Simulation summary

ordered SnSe0.25S0.75 (space group P1, No. 1) by rev-vdW-DF2 => energy of mixing from SnS and SnSe in the Cmc21 structure 4.750 meV/atom
ordered SnSe0.875S0.125 (space group P1, No. 1) by HSE06 (remark: doubtful: it includes the strain energy of another functional's geometry) => energy of mixing from SnS and SnSe in the Cmc21 structure 1.424 meV/atom